First-principles data

* Ba3Zn2Sn2Pb2 [Cm]: r2SCAN theoretical band gap E_g 0.00 eV
* caesium hexachloroniobate(V) [R-3m, no. 166], Sn-on-Nb substitution (Sn(Nb)), sublattice concentration 1/4: LDA total spin moment per cell 0.994 Bohr magnetons, largest single-site spin moment (m_max) 0.088 Bohr magnetons